First-principles data

Calculations on rhombohedral Pb2AlPaO6 in No. 146 with r²SCAN yield a net moment of 0.00 μB/atom. With r2SCAN+rVV10, we obtain for Li4InGa3O8 in P4332 a computed band gap of 4.21 eV. With the study of a defect (r2SCAN, against HSE06's band edges, with one trapped carrier's self-interaction removed), we obtain for Ca on La's site in La3YMg2Te2Se6 in P21/c a defect's formation energy in mid-gap, under the growth that favours it of 0.16 eV. Calculations on rhombohedral RbPb2BiSe4 in No. 166 with r²SCAN yield a volume of 31.3 Å³/atom. Calculations on GeSi4H2 in P-3m1 with r2SCAN+D4 yield a computed band gap of 0.92 eV. Calculations on K2HgCd2Te4 in Ibam with r²SCAN yield a density of 5.18 g/cm³, an energy above competing phases of 29 meV/atom and a cohesive energy of 2.22 eV/atom. Calculations on monoclinic CaMg3In2 in No. 12 with r2SCAN+rVV10 yield a bulk modulus of 40 GPa. Calculations on cubic RbBaScMoO6 in No. 216 with r²SCAN yield a volume of 13.5 Å³/atom.